Calculations on a (1 0 0)-oriented AgCu2AuSn2 surface (I4mm) (8.4 Å thin film) with SevenNet-0 (machine-learned potential) yield a specific surface energy of 0.63 J m-2.
Calculations on a (11-20)-oriented LiScS2 surface (R-3m) (3.7 Å thin film) with PBE yield a specific surface energy of 0.60 J m-2.
With PBE, we obtain for a (1 1 0)-oriented MgLuYAl surface (F-43m) (5.1 Å thin film) (remark: doubtful: it includes the strain energy of another functional's geometry) a specific surface energy of 1.11 J m-2.
With CHGNet 0.3.0 (machine-learned potential), we obtain for a (0001)-oriented C40 vanadium disilicide surface (6.3 Å thin film) a specific surface energy of 0.85 J m-2.